Compound  Symmetry  Theory  Result
NaBa3SbO6  R-3c, no. 167  r2SCAN meta-GGA  hole effective mass in the ab plane 4.0 m_e; effective hole mass along the crystallographic c axis 2.5 m_e
La3AsO6  Cmc21  r2SCAN meta-GGA  effective hole mass along the crystallographic c axis 1.7 m_e; b-axis hole mass mh,b 29 m_e; effective mass of holes in the a direction 44 m_e
LiCr2TaO6  R3, no. 146  r2SCAN+U  hole effective mass in the ab plane 15 m_e; effective hole mass along the crystallographic c axis 30 m_e
NaSr2NpTe4  P2/m, no. 10  r2SCAN+rVV10  effective hole mass mh parallel to [10−1] 0.49 m_e; effective hole mass mh parallel to [101] 1.7 m_e; b-axis hole mass mh,b 2.6 m_e
TmPO4  I41/amd  r2SCAN meta-GGA  hole effective mass in the ab plane 2.2 m_e; effective hole mass along the crystallographic c axis 8.1 m_e
AcSnRuO6  P-31c, no. 163  r2SCAN meta-GGA  hole effective mass in the ab plane 3.4 m_e; effective hole mass along the crystallographic c axis 3.3 m_e
MnGa2F6  C2/c, no. 15  r2SCAN+U  effective hole mass along the crystallographic c axis 6.5 m_e
TlCaMnBr5  C2/c, no. 15  r2SCAN+U+rVV10  effective mass of holes at 8° to the bc-plane normal 2.6 m_e; b-axis hole mass mh,b 6.6 m_e; valence-band hole effective mass at an angle of 8° to c 18 m_e
NaMnPaS4  Imma, no. 74  r2SCAN meta-GGA  effective mass of holes in the a direction 0.80 m_e; b-axis hole mass mh,b 6.7 m_e; effective hole mass along the crystallographic c axis 36 m_e
SrAuScSe3  Cmcm, no. 63  r2SCAN meta-GGA  effective mass of holes in the a direction 0.32 m_e; effective hole mass along the crystallographic c axis 1.0 m_e; b-axis hole mass mh,b 4.2 m_e
AgCuInGaTe4  I-4, no. 82  r2SCAN+rVV10  hole effective mass in the ab plane 0.49 m_e; effective hole mass along the crystallographic c axis 0.42 m_e
C4O2SCl4  C2/c, no. 15  r2SCAN+rVV10  effective hole mass along the crystallographic c axis 2.6 m_e; b-axis hole mass mh,b 7.7 m_e; effective mass of holes normal to the (100) plane 47 m_e
NaCmCl4  P-1  r2SCAN+rVV10  hole mass 8° off the ab-plane normal 2.1 m_e; effective hole mass along a direction 2 degrees from the crystallographic b axis 6.6 m_e; effective mass of holes at 9° to the bc-plane normal 20 m_e
PbCu2(TeO3)2Cl2  P21, no. 4  r2SCAN meta-GGA  valence-band hole effective mass at an angle of 9° to c 22 m_e; b-axis hole mass mh,b 34 m_e; effective mass of holes at 9° to the bc-plane normal 48 m_e
Sr3Ti2MoO9  C2/m  r2SCAN+U  effective mass of holes at an angle of 3° to [10−1] 1.0 m_e; effective mass of holes at an angle of 17° to [101] 6.6 m_e; b-axis hole mass mh,b 6.8 m_e
Tl3Y2ScTe6  C2/m, no. 12  r2SCAN+rVV10  hole mass 2° off the ab-plane normal 0.15 m_e; mh* perpendicular to that direction 0.27 m_e